Computed values

Sb2Te2Se (P-3m1, no. 164)
functional: r²SCAN+D4
energy of formation: -0.19 eV/atom

HgPt2I6 (mercury platinum iodide) (P1, no. 1)
functional: r²SCAN
net moment: 0.00 μB/atom

Cs2ScCrF6 (Fm-3m)
functional: r²SCAN+U
calculated band gap: 0.98 eV

NaMn2F6 (sodium manganese fluoride) (Pmn2_1, no. 31)
functional: r²SCAN
largest atomic moment: 3.79 μB
magnetisation: 0.90 T
size of the spin polarisation at Fermi level: 100 %
lead of parallel spins over the best other order: 32 meV per magnetic atom

P2Se3 (I213)
functional: r²SCAN
net moment: 0.00 μB/atom

NaPt2AlO6 (sodium platinum aluminum oxide) (P6_3/mcm, no. 193)
functional: r²SCAN
net moment: 0.00 μB/atom

Ni2Fe2Tc2O9 (nickel iron technetium oxide) (P-3c1, no. 165)
functional: r²SCAN+U
largest atomic moment: 3.88 μB
magnetisation: 0.00 T
lead of parallel spins over the best other order: -177 meV per magnetic atom

Heusler Ru2TiAl
functional: PBEsol with the coupling to phonons
Sommerfeld coefficient γ: 13.03 mJ/(mol K²)

Ba3In2O5Cl2 (I4/mmm)
functional: r²SCANh
calculated band gap: 2.96 eV

Mn-Co-Ir-Ga compound Mn4CoIrGa2 (Pmn2_1, no. 31)
functional: r²SCAN
energy of formation: -0.32 eV/atom

YCuGe (yttrium copper germanide) (P6_3/mmc, no. 194), no spin
functional: r²SCAN
bulk modulus: 96 GPa

KAg2PS4 (I-42m, no. 121)
functional: r²SCAN+rVV10
net moment: 0.00 μB/atom

La-Au-Cd compound LaAuCd2 (Cmcm, no. 63)
functional: r²SCAN
energy of formation: -0.58 eV/atom

U-Pt-Ga compound U3Pt3Ga8 (Imm2, no. 44)
functional: r²SCAN
largest atomic moment: 2.57 μB
magnetisation: 0.00 T
size of the spin polarisation at Fermi level: 0.0 %
lead of parallel spins over the best other order: -56 meV per magnetic atom

RbKCl2 (rubidium potassium chloride) (R-3m, no. 166)
functional: r²SCAN+rVV10
density: 2.49 g/cm³
energy above competing phases: 5 meV/atom
cohesive energy: 3.37 eV/atom
experimental value: K0.5Rb0.5Cl (alloy, rock salt, Fm-3m): density = 2.434 g/cm³ (300 K, X-ray density)

OH3Br (R3m, no. 160)
functional: GGA-PBE
density: 1.95 g/cm³
energy above competing phases: -36 meV/atom
cohesive energy: 3.06 eV/atom